DFT results

PBEsol predicts that monoclinic V2Cr2C3 (C2/m) (ε_biax = +1% in the (001) plane) has an electronic DOS in a window of about ±0.2 eV centered on the Fermi energy of 0.660 states/eV per atom, an energy difference ΔE with respect to the unstrained lattice of 2.734 meV/atom and an avg. in-plane stress (+ = tension) of 4.950 GPa.
r2SCAN+rVV10 predicts that tetragonal V7Ir (I4/mmm) has an electronic DOS in a window of about ±0.2 eV centered on the Fermi energy of 0.871 states/eV per atom.
r2SCAN predicts that orthorhombic TiWO5 (Amm2) (ε_biax = -2% in the (010) plane) has an electronic DOS in a window of about ±0.2 eV centered on the Fermi energy of 0.073 states/eV per atom and an avg. in-plane stress (+ = tension) of -10.54 GPa.
OFR2 gives tetragonal V5Pd (P4/mmm) (ε_biax = +0.8% in the (001) plane) an electronic DOS in a window of about ±0.2 eV centered on the Fermi energy of 1.090 states/eV per atom.